{"compound": "FeTiSbO6", "space_group": "P-31c", "method": "r2SCAN+U", "mean spins with what they induce (Fe) [μB]": 5}